DFT results

According to r²SCAN, Ca3Ga2P4 [Pnnm] has a rms displacement at 298 K (P, a) of 0.099 Å, a rms displacement at 298 K (P, b) of 0.082 Å and a rms displacement at 298 K (P, c) of 0.080 Å. At the r²SCAN level, B3Ba3InO9 [R-3] shows a rms displacement at 298 K (Ba, c) of 0.083 Å, a rms displacement at 298 K (Ba, perpendicular to c) of 0.086 Å, a rms displacement at 298 K (In, c) of 0.068 Å, a rms displacement at 298 K (In, perpendicular to c) of 0.073 Å, a rms displacement at 298 K (B, c) of 0.076 Å and a rms displacement at 298 K (B, perpendicular to c) of 0.081 Å.